Relaxed structures from a DFT study of interstitial H at the Lomer edge dislocation in C (Fd-3m)

They can include metastable forms and reference structures, such as a clean host or a free molecule. Learned potentials proposed many of the starting structures, and made any amorphous part.

The defect in the dipole's cell (C560H, charge +1), relaxed in r2SCAN:
561
Lattice="12.608 -12.6352 -1.2587 12.6073 12.6352 1.2585 0 0 10.0687" pbc="T T T"
C 12.608 -11.274 -0.001
C 13.982 -10.379 -0.001
C 11.47 -10.338 -0.001
C 12.909 -7.666 -0.001
C 15.448 -7.685 -0.001
C 7.974 -7.572 -0.001
C 10.434 -7.635 -0.001
C 11.685 -6.76 -0.001
C 14.191 -6.769 -0.001
C 16.757 -6.777 0
C 6.722 -6.737 -0.001
C 9.222 -6.744 -0.001
C 5.483 -4.232 -0.001
C 7.962 -4.232 -0.001
C 10.396 -4.134 -0.001
C 12.862 -4.069 -0.001
C 15.412 -4.028 0
C 18.041 -3.963 0.01
C 20.683 -3.999 -0.014
C 6.722 -3.434 -0.001
C 4.312 -3.304 -0.001
C 9.132 -3.305 -0.001
C 11.552 -3.189 -0.001
C 14.056 -3.143 -0.002
C 16.647 -3.075 -0.004
C 22.048 -3.1 -0.006
C 19.412 -3.026 -0.008
C 5.922 -0.848 -0.001
C 7.519 -0.848 -0.001
C 0.987 -0.472 -0.001
C 3.498 -0.545 -0.001
C 9.94 -0.544 -0.001
C 12.444 -0.467 -0.002
C 14.957 -0.403 -0.007
C 23.673 -0.427 -0.002
C 17.522 -0.268 -0.012
C 21.075 -0.325 -0.001
C 12.471 -12.161 1.258
C 14.066 -9.484 1.258
C 11.559 -9.445 1.258
C 12.867 -8.563 1.258
C 15.414 -8.598 1.258
C 10.398 -8.506 1.257
C 6.722 -5.902 1.258
C 9.222 -5.896 1.258
C 11.685 -5.876 1.258
C 14.19 -5.86 1.258
C 16.758 -5.848 1.258
C 19.341 -5.85 1.258
C 5.47 -5.067 1.258
C 7.975 -5.068 1.258
C 10.434 -5.004 1.258
C 12.906 -4.966 1.258
C 15.448 -4.941 1.258
C 18.047 -4.9 1.258
C 6.721 -2.625 1.258
C 4.379 -2.438 1.258
C 9.063 -2.439 1.258
C 11.455 -2.297 1.258
C 13.95 -2.25 1.258
C 16.539 -2.177 1.258
C 19.627 -2.172 1.258
C 22.151 -2.195 1.258
C 5.636 -1.675 1.258
C 7.805 -1.675 1.258
C 3.318 -1.433 1.258
C 10.12 -1.432 1.258
C 12.579 -1.35 1.258
H 18.821 -1.395 1.258
C 15.052 -1.262 1.258
C 23.548 -1.316 1.258
C 20.975 -1.227 1.258
C 17.398 -1.006 1.258
C 5.168 1.19 1.258
C 8.272 1.19 1.258
C 2.535 1.311 1.258
C 10.901 1.314 1.258
C 13.428 1.374 1.258
C 22.739 1.43 1.258
C 15.886 1.465 1.258
C 18.227 1.683 1.258
C 20.406 1.661 1.258
C 6.721 2.076 1.258
C 3.977 2.187 1.258
C 9.463 2.187 1.258
C 12.059 2.264 1.258
C 14.559 2.322 1.258
C 21.671 2.429 1.258
C 16.968 2.452 1.258
C 19.324 2.621 1.258
C 5.43 4.908 1.258
C 8.02 4.904 1.258
C 10.608 4.947 1.257
C 13.142 4.973 1.258
C 15.614 5.008 1.258
C 18.075 5.067 1.258
C 6.727 5.848 1.258
C 9.306 5.849 1.257
C 11.864 5.865 1.257
C 14.366 5.88 1.258
C 16.829 5.896 1.258
C 15.657 8.503 1.258
C 10.662 8.595 1.254
C 13.196 8.564 1.257
C 14.501 9.445 1.257
C 12.004 9.485 1.257
C 12.609 -11.274 2.517
C 13.982 -10.379 2.516
C 11.47 -10.338 2.516
C 12.908 -7.666 2.516
C 15.448 -7.685 2.516
C 7.974 -7.572 2.516
C 10.434 -7.635 2.516
C 11.685 -6.76 2.516
C 14.191 -6.769 2.516
C 16.757 -6.777 2.516
C 6.722 -6.737 2.516
C 9.222 -6.744 2.516
C 5.483 -4.232 2.517
C 7.962 -4.232 2.517
C 10.396 -4.134 2.517
C 12.862 -4.069 2.516
C 15.412 -4.028 2.515
C 18.041 -3.963 2.506
C 20.683 -3.998 2.529
C 6.722 -3.434 2.517
C 4.312 -3.304 2.517
C 9.132 -3.305 2.517
C 11.552 -3.19 2.517
C 14.056 -3.143 2.517
C 16.647 -3.075 2.519
C 22.048 -3.1 2.521
C 19.412 -3.026 2.523
C 5.922 -0.848 2.517
C 7.519 -0.848 2.517
C 0.987 -0.472 2.517
C 3.498 -0.545 2.517
C 9.94 -0.544 2.517
C 12.444 -0.467 2.518
C 14.957 -0.403 2.523
C 23.673 -0.427 2.517
C 17.522 -0.268 2.527
C 21.075 -0.325 2.517
C 5 0.312 2.517
C 8.439 0.313 2.517
C 2.395 0.427 2.517
C 11.039 0.431 2.517
C 13.555 0.493 2.521
C 22.565 0.542 2.517
C 16.026 0.599 2.526
C 20.126 0.827 2.51
C 18.497 0.853 2.508
C 6.722 3 2.517
C 4.043 3.092 2.517
C 9.4 3.091 2.517
C 11.981 3.155 2.518
C 14.481 3.205 2.519
C 16.909 3.312 2.518
C 21.739 3.298 2.516
C 19.326 3.43 2.516
C 5.411 3.974 2.517
C 8.035 3.972 2.517
C 10.637 4.036 2.517
C 13.178 4.08 2.518
C 15.647 4.141 2.518
C 18.086 4.232 2.516
C 20.569 4.227 2.516
C 16.83 6.742 2.517
C 9.312 6.774 2.517
C 11.869 6.771 2.517
C 14.369 6.761 2.517
C 15.62 7.633 2.517
C 8.04 7.716 2.516
C 10.62 7.685 2.517
C 13.151 7.668 2.517
C 14.592 10.338 2.516
C 12.096 10.38 2.516
C 13.458 11.275 2.516
C 12.469 -12.161 3.775
C 14.066 -9.484 3.775
C 11.559 -9.445 3.775
C 12.867 -8.563 3.775
C 15.414 -8.598 3.775
C 10.398 -8.506 3.774
C 6.723 -5.902 3.775
C 9.222 -5.897 3.775
C 11.685 -5.877 3.775
C 14.19 -5.86 3.774
C 16.758 -5.846 3.773
C 19.339 -5.847 3.775
C 5.47 -5.067 3.775
C 7.975 -5.068 3.775
C 10.433 -5.004 3.775
C 12.906 -4.966 3.775
C 15.447 -4.941 3.775
C 18.045 -4.896 3.772
C 6.721 -2.625 3.775
C 4.378 -2.438 3.775
C 9.065 -2.439 3.775
C 11.46 -2.297 3.776
C 13.967 -2.249 3.776
C 16.571 -2.178 3.775
C 22.098 -2.19 3.778
C 19.375 -2.078 3.765
C 5.636 -1.675 3.775
C 7.806 -1.675 3.775
C 3.317 -1.433 3.775
C 10.124 -1.433 3.776
C 12.593 -1.356 3.776
C 15.119 -1.299 3.777
C 23.531 -1.311 3.777
C 17.739 -1.177 3.766
C 20.902 -1.196 3.776
C 5.168 1.19 3.775
C 8.272 1.19 3.776
C 2.535 1.312 3.775
C 10.902 1.314 3.776
C 13.429 1.373 3.779
C 22.74 1.431 3.775
C 15.895 1.457 3.784
C 18.232 1.676 3.774
C 20.409 1.663 3.771
C 6.721 2.075 3.775
C 3.977 2.187 3.775
C 9.464 2.187 3.776
C 12.061 2.262 3.777
C 14.564 2.315 3.78
C 16.973 2.446 3.776
C 21.672 2.43 3.772
C 19.325 2.618 3.772
C 5.43 4.908 3.775
C 8.02 4.905 3.776
C 10.608 4.947 3.776
C 13.142 4.973 3.777
C 15.615 5.007 3.776
C 18.076 5.066 3.775
C 6.727 5.848 3.775
C 9.306 5.849 3.777
C 11.865 5.865 3.776
C 14.366 5.88 3.776
C 16.829 5.895 3.775
C 15.657 8.503 3.775
C 10.662 8.595 3.779
C 13.196 8.564 3.776
C 14.501 9.445 3.776
C 12.004 9.485 3.776
C 12.608 -11.273 5.034
C 13.982 -10.379 5.034
C 11.47 -10.337 5.034
C 12.909 -7.666 5.033
C 15.448 -7.684 5.033
C 7.974 -7.573 5.034
C 10.434 -7.635 5.034
C 11.685 -6.76 5.034
C 14.191 -6.769 5.033
C 16.756 -6.776 5.033
C 6.722 -6.737 5.034
C 9.222 -6.744 5.034
C 5.482 -4.232 5.034
C 7.962 -4.232 5.034
C 10.396 -4.134 5.034
C 12.863 -4.069 5.034
C 15.411 -4.029 5.033
C 18.024 -3.963 5.031
C 20.656 -3.974 5.035
C 6.722 -3.434 5.034
C 4.312 -3.304 5.034
C 9.133 -3.305 5.034
C 11.554 -3.19 5.034
C 14.059 -3.146 5.034
C 16.647 -3.084 5.034
C 22.023 -3.092 5.035
C 19.341 -2.995 5.032
C 5.922 -0.848 5.034
C 7.52 -0.848 5.034
C 0.985 -0.472 5.034
C 3.497 -0.545 5.034
C 9.943 -0.545 5.034
C 12.453 -0.469 5.034
C 14.985 -0.417 5.035
C 23.667 -0.425 5.034
C 17.594 -0.307 5.032
C 21.059 -0.315 5.034
C 5 0.313 5.034
C 8.441 0.312 5.034
C 2.395 0.427 5.034
C 11.044 0.428 5.034
C 13.574 0.481 5.035
C 22.561 0.544 5.034
C 16.084 0.556 5.035
C 18.522 0.846 5.031
C 20.126 0.84 5.032
C 6.722 3 5.034
C 4.043 3.092 5.034
C 9.4 3.091 5.034
C 11.981 3.155 5.035
C 14.484 3.201 5.036
C 16.913 3.308 5.035
C 21.739 3.299 5.032
C 19.327 3.428 5.032
C 5.411 3.974 5.034
C 8.034 3.972 5.034
C 10.638 4.035 5.035
C 13.18 4.078 5.035
C 15.649 4.137 5.035
C 18.088 4.23 5.033
C 20.569 4.226 5.033
C 16.83 6.742 5.034
C 9.311 6.775 5.038
C 11.868 6.771 5.035
C 14.369 6.761 5.034
C 15.619 7.633 5.034
C 8.038 7.718 5.04
C 10.618 7.685 5.037
C 13.15 7.668 5.035
C 14.589 10.338 5.034
C 12.084 10.381 5.035
C 13.453 11.276 5.034
C 12.469 -12.161 6.292
C 14.066 -9.484 6.292
C 11.559 -9.445 6.292
C 12.867 -8.563 6.292
C 15.415 -8.597 6.292
C 10.398 -8.506 6.293
C 6.722 -5.902 6.292
C 9.222 -5.897 6.292
C 11.685 -5.877 6.292
C 14.19 -5.86 6.292
C 16.756 -5.847 6.292
C 19.335 -5.844 6.292
C 5.47 -5.067 6.292
C 7.975 -5.068 6.292
C 10.434 -5.004 6.292
C 12.906 -4.967 6.292
C 15.446 -4.942 6.292
C 18.04 -4.898 6.292
C 6.722 -2.625 6.292
C 4.377 -2.438 6.292
C 9.066 -2.439 6.292
C 11.463 -2.297 6.292
C 13.972 -2.25 6.292
C 16.579 -2.18 6.292
C 22.087 -2.187 6.292
C 19.343 -2.072 6.292
C 5.636 -1.675 6.292
C 7.806 -1.675 6.292
C 3.316 -1.433 6.292
C 10.126 -1.433 6.292
C 12.597 -1.357 6.292
C 15.13 -1.304 6.292
C 23.527 -1.31 6.292
C 17.766 -1.185 6.292
C 20.892 -1.192 6.292
C 5.168 1.19 6.292
C 8.273 1.19 6.292
C 2.535 1.312 6.292
C 10.904 1.313 6.292
C 13.436 1.368 6.292
C 15.91 1.442 6.292
C 22.739 1.432 6.292
C 18.238 1.673 6.292
C 20.412 1.668 6.292
C 6.721 2.075 6.292
C 3.977 2.187 6.292
C 9.465 2.186 6.292
C 12.065 2.259 6.292
C 14.573 2.306 6.292
C 16.978 2.44 6.292
C 21.674 2.433 6.292
C 19.327 2.62 6.292
C 5.429 4.909 6.292
C 8.019 4.906 6.293
C 10.607 4.947 6.293
C 13.142 4.973 6.293
C 15.615 5.007 6.292
C 18.077 5.065 6.292
C 6.725 5.85 6.293
C 9.305 5.851 6.294
C 11.864 5.865 6.293
C 14.366 5.879 6.292
C 16.83 5.895 6.292
C 15.656 8.503 6.292
C 10.65 8.6 6.294
C 13.192 8.565 6.293
C 14.498 9.445 6.293
C 11.996 9.486 6.293
C 20.656 -3.974 7.55
C 22.023 -3.092 7.549
C 12.453 -0.469 7.55
C 14.985 -0.417 7.549
C 13.574 0.481 7.549
C 16.084 0.556 7.549
C 11.982 3.154 7.55
C 14.484 3.201 7.548
C 16.913 3.308 7.549
C 13.18 4.077 7.549
C 15.649 4.137 7.55
C 12.609 -11.274 7.551
C 13.982 -10.379 7.551
C 11.47 -10.338 7.551
C 12.909 -7.666 7.551
C 15.448 -7.684 7.551
C 7.974 -7.572 7.551
C 10.434 -7.635 7.551
C 11.685 -6.76 7.551
C 14.191 -6.769 7.551
C 16.756 -6.776 7.551
C 6.722 -6.737 7.551
C 9.222 -6.744 7.551
C 5.482 -4.232 7.551
C 7.962 -4.232 7.551
C 10.396 -4.133 7.551
C 12.863 -4.069 7.551
C 15.411 -4.029 7.551
C 18.024 -3.963 7.554
C 6.722 -3.434 7.551
C 4.312 -3.304 7.551
C 9.133 -3.305 7.551
C 11.554 -3.19 7.55
C 14.059 -3.145 7.55
C 16.647 -3.084 7.551
C 19.341 -2.995 7.553
C 5.922 -0.848 7.551
C 7.52 -0.848 7.551
C 0.985 -0.472 7.551
C 3.497 -0.545 7.551
C 9.943 -0.545 7.55
C 23.667 -0.425 7.55
C 17.594 -0.307 7.553
C 21.059 -0.315 7.55
C 5 0.313 7.551
C 8.441 0.312 7.551
C 2.395 0.427 7.551
C 11.044 0.428 7.55
C 22.561 0.544 7.55
C 18.522 0.846 7.553
C 20.126 0.84 7.552
C 6.722 3 7.551
C 4.043 3.092 7.551
C 9.4 3.091 7.551
C 21.739 3.299 7.552
C 19.327 3.428 7.552
C 5.41 3.975 7.551
C 8.034 3.972 7.551
C 10.638 4.035 7.55
C 18.088 4.23 7.551
C 20.569 4.226 7.551
C 16.83 6.742 7.551
C 9.306 6.781 7.551
C 11.866 6.773 7.551
C 14.368 6.762 7.55
C 15.619 7.633 7.551
C 8.025 7.73 7.551
C 10.613 7.688 7.551
C 13.148 7.669 7.551
C 14.588 10.338 7.551
C 12.08 10.382 7.551
C 13.451 11.276 7.551
C 12.471 -12.161 8.809
C 14.066 -9.484 8.809
C 11.559 -9.445 8.809
C 12.867 -8.563 8.809
C 15.414 -8.598 8.809
C 10.398 -8.506 8.81
C 6.722 -5.902 8.809
C 9.222 -5.896 8.809
C 11.685 -5.876 8.809
C 14.19 -5.86 8.81
C 16.758 -5.846 8.812
C 19.339 -5.847 8.809
C 5.47 -5.067 8.809
C 7.975 -5.068 8.809
C 10.434 -5.004 8.809
C 12.906 -4.966 8.809
C 15.447 -4.941 8.81
C 18.045 -4.896 8.812
C 6.721 -2.625 8.809
C 4.378 -2.438 8.809
C 9.065 -2.439 8.809
C 11.46 -2.297 8.809
C 13.967 -2.249 8.808
C 16.571 -2.178 8.809
C 22.098 -2.19 8.807
C 19.375 -2.078 8.819
C 5.636 -1.675 8.809
C 7.806 -1.675 8.809
C 3.317 -1.433 8.809
C 10.124 -1.433 8.809
C 12.593 -1.356 8.808
C 15.119 -1.299 8.808
C 23.531 -1.311 8.808
C 17.739 -1.177 8.818
C 20.902 -1.196 8.808
C 5.168 1.19 8.809
C 8.272 1.19 8.809
C 2.535 1.312 8.809
C 10.902 1.314 8.808
C 13.429 1.373 8.805
C 22.74 1.431 8.809
C 15.895 1.457 8.8
C 18.232 1.676 8.81
C 20.409 1.663 8.813
C 6.721 2.076 8.809
C 3.977 2.187 8.809
C 9.464 2.187 8.809
C 12.062 2.261 8.807
C 14.564 2.315 8.805
C 16.973 2.446 8.808
C 21.672 2.43 8.812
C 19.325 2.618 8.813
C 5.429 4.909 8.809
C 8.019 4.906 8.809
C 10.608 4.947 8.808
C 13.142 4.973 8.808
C 15.615 5.007 8.808
C 18.076 5.066 8.809
C 6.725 5.85 8.809
C 9.305 5.85 8.808
C 11.864 5.865 8.808
C 14.366 5.88 8.808
C 16.829 5.895 8.809
C 15.656 8.503 8.809
C 10.65 8.6 8.808
C 13.192 8.565 8.809
C 14.498 9.445 8.809
C 11.996 9.486 8.809
C 5 0.312 10.068
C 8.439 0.313 10.068
C 2.395 0.427 10.068
C 11.039 0.431 10.067
C 13.555 0.493 10.064
C 22.565 0.542 10.067
C 16.025 0.599 10.059
C 20.126 0.827 10.074
C 18.497 0.853 10.076
C 6.722 3 10.068
C 4.043 3.092 10.068
C 9.4 3.091 10.067
C 11.981 3.155 10.067
C 14.481 3.205 10.065
C 16.909 3.312 10.067
C 21.739 3.298 10.069
C 19.326 3.43 10.069
C 5.411 3.974 10.068
C 8.034 3.972 10.067
C 10.637 4.036 10.067
C 13.178 4.08 10.067
C 15.647 4.141 10.067
C 18.086 4.232 10.068
C 20.569 4.227 10.068
C 16.83 6.742 10.068
C 9.311 6.775 10.064
C 11.868 6.771 10.066
C 14.368 6.761 10.067
C 15.619 7.633 10.067
C 8.038 7.718 10.062
C 10.618 7.685 10.065
C 13.15 7.668 10.067
C 14.589 10.338 10.068
C 12.084 10.381 10.067
C 13.453 11.276 10.067
